Calculated properties

[r2SCAN meta-GGA] Mg2CoH5 (magnesium cobalt hydride) (I4/mmm): highest magnetic moment on any atom = 0.56 μ_B, saturation magnetisation μ_0M_s = 0.00 T, abs(P(EF)) = 0.0 %, E(lowest non-FM order) − E(FM) = -8 meV per magnetic atom
[r2SCAN+U] Ni2O3 (nickel oxide) (R-3): calculated Eg^dir = 0.73 eV
[r2SCAN meta-GGA] KSrAs (potassium strontium arsenide) (P-62m): formation energy = -0.84 eV/atom
[r2SCAN meta-GGA] gamma-Ca2O4Si: D_calc = 2.98 g/cm³, energy above the lowest-energy combination of other phases = -34 meV per atom, cohesive energy (E_coh) = 6.21 eV/atom; vs measured: density = 2.97 g/cm³ (γ (olivine structure), 293 K)
[r2SCAN meta-GGA] TaN (tantalum nitride) (C2/m), non-spin-polarized: D_calc = 13.56 g/cm³, cohesive energy (E_coh) = 7.60 eV/atom, D(EF) = 0.229 per eV per atom; vs measured: TaN (hexagonal, P-62m): cohesive energy = 7.8 eV per atom (atomization enthalpy at 298 K, thermochemical cycle); TaN (phase not stated): density = 13800 kg/m³, or 13.8 g/cm³
[HSE06 hybrid DFT] LiTlMgTe2 (lithium thallium magnesium telluride) (I-4m2): calculated Eg^dir = 2.68 eV
[r2SCAN0] LaAlF6 (lanthanum aluminum fluoride) (R-3m): cell volume per atom = 11.3 Å^3/atom
[r2SCAN+U, with Eu²⁺ and U = 5 eV] BEu2IN2 (C2/m): position of the lowest unoccupied 4f level (r2SCAN+U) = 11.2 eV, r2SCAN+U energy of the highest occupied 4f state = 0.9 eV
[r2SCAN+rVV10] Tl2Pb2Te3 (I213): formation energy = -0.38 eV/atom
[r2SCAN meta-GGA] TbCuGe (terbium copper germanide) (P-6m2): cell volume per atom = 19.4 Å^3/atom
[r2SCAN+rVV10] Pb2MnNbO6 (lead manganese niobium oxide) (P1): calculated Eg^dir = 1.10 eV
[r2SCAN+rVV10] LiAlTe2 (Pna21): calculated band gap = 2.73 eV
[DD-r2SCANH] Al4Mg3N10Si3 (P1): calculated band gap = 6.43 eV
[r2SCAN meta-GGA] GdIr3BeB (gadolinium iridium beryllium boride) (P6_3/mmc): highest magnetic moment on any atom = 7.10 μ_B, saturation magnetisation μ_0M_s = 1.01 T, abs(P(EF)) = 19 %, E(lowest non-FM order) − E(FM) = 10 meV per magnetic atom
[r2SCAN meta-GGA] Al3PSe3 (Pm): formation energy = -0.92 eV/atom
[r2SCAN+rVV10] CsNO3Ti2 (P-1): K0 = 86 GPa